First-principles data

crystal, symmetry, system, method, photon energy at which the absorption coefficient reaches 10 μm⁻¹ [eV], reflectivity at 589 nm [%], 589 nm refractive index, optical constant k at λ = 589 nm, 193 nm refractive index, optical constant k at λ = 193 nm
Zr2HfGeO8, "I-4, tetragonal", "m/n superlattice, m = 1, n = 1", HSE06, 6.266, 12.34, 2.083, 0.000, 2.797, 0.259